{"compound": "CuInS2", "space_group": "Pnma", "system": "(100) surface plane, 6.4 Å film", "lab value": "bulk CuInS2 (chalcopyrite, I-42d): band gap 1.5 eV", "method": "HSE03+SOC", "calculated minimum direct band gap [eV]": 2.065}
{"compound": "YSeF", "space_group": "P4/nmm", "method": "DFT (PBEsol)", "elastic tensor component C13 [GPa]": 70.69, "elastic tensor component C33 [GPa]": 152.1, "elastic tensor component C44 [GPa]": 54.76, "Hill-averaged Poisson ratio": 0.272, "longitudinal wave speed cL in a polycrystal [km/s]": 5.376, "vt (polycrystal) [km/s]": 3.007}
{"compound": "GaAlNP", "space_group": "Pmn21", "method": "sX-LDA", "calculated E_LUMO − E_HOMO [eV]": 0.000}
{"compound": "MgYPd2", "space_group": "P4/mmm", "system": "(110) surface plane, 9.5 Å film", "method": "r2SCAN meta-GGA", "vacuum work function [eV]": 3.57}
{"compound": "MoNiAs", "space_group": "P-62m", "method": "DFT (PBEsol)", "softest optical mode frequency at q = 0 (negative if unstable) [cm⁻¹]": 140.0}
{"compound": "Ga2SeS", "space_group": "Pm", "method": "r²SCAN+rVV10", "hole effective mass mh* harmonically averaged over directions [mₑ]": 0.395}
{"compound": "Ba6RhSb2", "space_group": "P31m", "system": "neutral Rh-on-Sb antisite, 27-atom cell", "method": "HSE12s", "DOS within ~0.4 eV of EF [states/eV per atom]": 0.684}
{"compound": "BaIrRhB2", "space_group": "I-4m2", "method": "vdW-DF3-opt1", "DOS within ~0.4 eV of EF [states/eV per atom]": 0.274}
{"compound": "Ti2Ag3", "space_group": "P4/nmm", "system": "(110) surface plane, 9.4 Å film", "method": "rMS-RPBEl", "DOS within ~0.2 eV of EF [states/eV per atom]": 0.657, "degree of spin polarisation around EF [%]": 7.35, "largest on-site spin moment [μB]": 1.258}
{"compound": "Ge8S3Se3Te2", "space_group": "Cm", "system": "sheet, 1 layer", "method": "DFT-LDA", "calculated minimum direct band gap [eV]": 1.122}
{"compound": "Sc2Cu2In", "space_group": "P4/mbm", "method": "AM05", "DOS within ~0.2 eV of EF [states/eV per atom]": 0.775}
{"compound": "NbIr8", "space_group": "I4/mmm", "system": "(110) surface plane, 17.4 Å film", "method": "r²SCAN+SOC", "vacuum work function [eV]": 5.26}
{"compound": "TaRh3", "system": "(111) thin film, about 11 Å thick, with Co for the outermost Rh", "method": "r2SCAN meta-GGA", "DOS within ~0.2 eV of EF [states/eV per atom]": 0.676, "degree of spin polarisation around EF [%]": -53.95, "largest on-site spin moment [μB]": 1.755}
{"compound": "La3GeS2", "space_group": "Immm", "system": "(100) surface plane, 8.5 Å film", "method": "HSE06 hybrid DFT", "vacuum work function [eV]": 2.66}
{"compound": "La4H11F", "space_group": "Cm", "method": "r2SCAN meta-GGA", "hole effective mass mh* harmonically averaged over directions [mₑ]": 0.511, "mixing enthalpy with respect to P63/mmc LaF3 and P63/mmc LaH3 [meV per atom]": 7.596}
{"compound": "ordered Ga0.6Al0.4As0.6Sb0.4", "space_group": "Cm", "system": "Se-on-As substitution (next to 1 Al and 3 Ga), 1 in 9", "method": "r2SCAN meta-GGA", "remark": "doubtful", "substitution energy E_sub [eV]": 0.60}
{"compound": "LiNbO3-type ZnTiO3", "space_group": "R3c", "system": "Cd-on-Ti substitution, 1 in 8", "method": "r²SCAN+rVV10", "net μ_spin per cell [μB]": 2, "largest on-site spin moment [μB]": 0.295}
{"compound": "Mg2Pd3Zn4", "space_group": "C2/m", "system": "(010) surface plane, 3.9 Å film", "method": "MS-PBEl", "remark": "doubtful: it includes the strain energy of another functional's geometry", "surface energy σ [J/m2]": 1.09}
{"compound": "WInO4", "space_group": "Cmmm", "system": "neutral W vacancy, 24-atom cell, from the pure elements", "method": "optB88-vdW", "remark": "doubtful: it includes the strain energy of another functional's geometry", "formation energy [eV]": 6.50}
{"compound": "MoTaS4", "space_group": "P-6m2", "system": "Sb-on-S substitution (next to 3 Mo), 1 in 16", "method": "rev-vdW-DF2", "DOS within ~0.4 eV of EF [states/eV per atom]": 0.522}
{"compound": "In5AlAs4Sb2", "space_group": "P1", "system": "Se-on-Sb substitution (next to 1 Al and 3 In), 1 in 4", "method": "HSE06 hybrid DFT", "calculated maximum bandgap in the neighbourhood of the Fermi energy [eV]": 0.400, "calculated E_LUMO − E_HOMO [eV]": 0.000}
{"compound": "MgLaSn", "space_group": "P6_3/mmc", "method": "r2SCAN meta-GGA", "DOS within ~0.4 eV of EF [states/eV per atom]": 0.277}
{"compound": "MgHg2Te3", "space_group": "Imm2", "method": "LAK", "remark": "doubtful: it includes the strain energy of another functional's geometry", "formation energy from the elements [eV per atom]": -0.32}
{"compound": "ordered Cd0.25Hg0.25Zn0.5S", "space_group": "I-4", "system": "neutral vacancy on the Hg sublattice, 32-atom cell", "method": "DFT-LDA", "remark": "doubtful: the moment doesn't fit the electron count, so bands are partly filled on this k-mesh", "net μ_spin per cell [μB]": 1.03, "largest on-site spin moment [μB]": 0.124}
{"compound": "VCr", "space_group": "Fd-3m", "system": "(111) surface, 16.6 Å film", "method": "DFT (PBEsol)", "vacuum work function [eV]": 4.14}
{"compound": "U2N2Te", "space_group": "I4/mmm", "system": "(101) surface plane, 11.0 Å film", "method": "BLYP", "total magnetic moment per atom [μB per atom]": 0.80}
{"compound": "Ti2TaRu6Al3", "space_group": "P-3m1", "method": "r²SCAN-L", "DOS within ~0.4 eV of EF [states/eV per atom]": 0.695}
{"compound": "ordered Hg0.2Zn0.8S0.4Te0.6", "space_group": "R3m", "system": "(11-20) surface plane, 8.3 Å film", "method": "mBEEF", "ionisation energy [eV]": 5.65}
{"compound": "Pb3SnS4", "space_group": "P2_1/m", "system": "(010) surface plane, 6.2 Å film", "method": "r2SCAN meta-GGA", "surface energy σ [J/m2]": 0.44}
{"compound": "Al5N3As2", "space_group": "C2", "method": "r2SCAN meta-GGA", "CBM effective mass [mₑ]": 0.30}
{"compound": "Ta2AlC", "space_group": "R3m", "system": "(11-20) surface plane, 7.7 Å film", "method": "r2SCAN meta-GGA", "avg. NN distance rNN [Å]": 2.276, "slab thickness between the outermost nuclei [Å]": 6.095, "separation of the closest pair of atoms [Å]": 2.045}
{"compound": "InGaSeTe", "system": "Bi substituting for Se in a sheet, 1 in 9", "method": "r²SCAN-L", "remark": "doubtful", "vacuum work function [eV]": 5.52}